{"formula": "diamond cubic Si", "sg": "Fd-3m", "case": "Ga on Si's site next to interstitial Fe, charge 0, spin 3/2, about C3v symmetry, nucleus: Si with 1 Ga at 2.33 Å and 3 Si at 2.34 Å, 4.82 Å from the atom with the most spin", "xc": "HSE06", "atomic spin population (Voronoi partitioning) [electrons]": 0.005, "s-orbital spin population in the atom's PAW sphere [electrons]": 0.001, "atomic p spin population ρ_p (PAW sphere) [electrons]": 0.002}
{"formula": "4H-SiC", "sg": "P63mc, #186", "case": "Al on the Si site complexed with interstitial C, 4H polytype, charge 0, spin 1/2, on the quasi-cubic site of Si, about Cs symmetry, nucleus: Si with 4 C at 1.80 to 1.86 Å, 1.8 Å from the atom with the most spin, mean of 2 alike", "xc": "PBEsol on HSE06 geometries", "atomic spin population (Voronoi partitioning) [electrons]": 0.050}
{"formula": "alpha-quartz SiO2", "sg": "P3221, #154", "case": "C on the Si site complexed with C on the Si site, charge +1, spin 1/2, about C1 symmetry, nucleus: Si with 4 O at 1.61 Å, 4.11 Å from the atom with the most spin", "xc": "DD-PBE0 on HSE06 geometries", "atomic spin population (Voronoi partitioning) [electrons]": 0.001}
{"formula": "monoclinic HfO2", "sg": "P21/c", "case": "La on Hf's site next to a vacancy of O, charge +2, spin 1/2, on the O site with 3 Hf at a mean 2.08 Å, about C1 symmetry, nucleus: La with 8 O at 2.22 to 3.26 Å, part of the defect, 3.26 Å from the atom with the most spin", "xc": "HSE06", "atomic spin population (Voronoi partitioning) [electrons]": -0.004, "d contribution to the site's PAW-sphere spin magnetisation [electrons]": -0.002, "f-projected spin magnetization within the atom's PAW sphere [electrons]": -0.001}
{"formula": "beta-Si3N4", "case": "vacancy on the Si sublattice complexed with O at an interstitial site, charge -3, spin 1/2, about Cs symmetry, nucleus: Si with 4 N at 1.62 to 1.79 Å, 4.82 Å from the atom with the most spin", "xc": "r²SCAN on HSE06 geometries", "atomic spin population (Voronoi partitioning) [electrons]": 0.002}